| formula | space group | system | theory | remark | result |
|---|---|---|---|---|---|
| BaI4 (1 0 0) | #2 | thickness t = 11.5 Å | r²SCAN+D3(BJ)-ATM | - | IP 6.27 eV |
| ReRa2AgS4O2 | #139 | - | GGA-PBEsol | - | average volume per atom 21.4 Å³/atom |
| Hg3SSeTe | #44 | neutral Hg monovacancy (next to 2 S and 2 Se), 30-atom simulation cell, with respect to the elemental phases | r²SCAN+D4 | doubtful | formation energy E_f 2.05 eV |
| ordered Sn1.5Ge0.5SiN4 | #160 | neutral antisite Si on the N sublattice (next to 1 Ge), 28-atom supercell | HSE | - | calculated energy separation between the highest filled and lowest empty states 0.000 eV |